Calculated properties

olivine-type GeMg2Se4, neutral Mg vacancy defect (VMg) / DFT-r2SCAN / total magnetic moment change ΔM upon vacancy formation 0.00 μ_B
chalcopyrite AgGaSe2, neutral Se vacancy defect (VSe) / DFT-r2SCAN / total magnetic moment change ΔM upon vacancy formation 0.00 μ_B
Ag3CsEr2Te5 (Cmcm), neutral Te vacancy defect (VTe) / r2SCAN+rVV10 (remark: 4f moments left out) / total magnetic moment change ΔM upon vacancy formation 0.00 μ_B
Ga11Hf4Zn (P4mm), neutral Hf vacancy defect (VHf) / DFT-r2SCAN / total magnetic moment change ΔM upon vacancy formation 0.00 μ_B
chalcopyrite ZnGeSb2 (I-42d), neutral Zn vacancy / DFT-r2SCAN / total magnetic moment change ΔM upon vacancy formation 0.00 μ_B
AgGaSe4Zn2 (I-42m), neutral Ag vacancy defect (VAg) / DFT-r2SCAN / total magnetic moment change ΔM upon vacancy formation 0.00 μ_B
Sr2NiScPO3 (P4/nmm), neutral O vacancy / DFT-PBEsol / total magnetic moment change ΔM upon vacancy formation 0.82 μ_B
Na3AsS3 (P213), neutral S vacancy / DFT-r2SCAN / total magnetic moment change ΔM upon vacancy formation 0.00 μ_B
MoN6Zr3 (Cmc21), neutral N vacancy defect (VN) / DFT-r2SCAN / total magnetic moment change ΔM upon vacancy formation 1 μ_B
Al9La3Pd2 (Imm2), neutral Pd vacancy defect (VPd) / DFT-r2SCAN / total magnetic moment change ΔM upon vacancy formation 0.00 μ_B
GaPdY (Pnma), neutral Y vacancy defect (VY) / DFT-r2SCAN / total magnetic moment change ΔM upon vacancy formation 0.00 μ_B
K2Pt2Sn (Immm), neutral Sn vacancy defect (VSn) / r2SCAN+rVV10 / total magnetic moment change ΔM upon vacancy formation 0.00 μ_B
KS2Sb (C2/c), neutral S vacancy defect (VS) / DFT-r2SCAN / total magnetic moment change ΔM upon vacancy formation 0.00 μ_B
Ag3NdTe3 (R-3), neutral Te vacancy defect (VTe) / r2SCAN+rVV10 (remark: 4f moments left out) / total magnetic moment change ΔM upon vacancy formation 0.00 μ_B
beta-Ga2Se3 (Cc), neutral Se vacancy defect (VSe) / r2SCANh / total magnetic moment change ΔM upon vacancy formation 0.00 μ_B
In2TeSe4 (I4/m), neutral Te vacancy / r2SCAN+rVV10 / total magnetic moment change ΔM upon vacancy formation 1.93 μ_B